With r²SCAN+rVV10, we obtain for the band of the antisymmetric deformation of SiH3 bonded to Si (mixed with the scissor of SiH2 bonded to C and Si; 2 modes per cell) at the reacting site after the step Si2H6(g) → Si2H5* + H* (at the two atoms of one dimer (bare Si and bare C)) on silicon (001) (clean, 2x1 reconstruction) (cell covering 2.4 square nanometres) (remark: the product may have lower forms) an intensity-weighted centroid of the harmonic frequencies of 922 cm-1 and a harmonic vibrational frequency upon H-to-D isotopic substitution of 660 cm-1.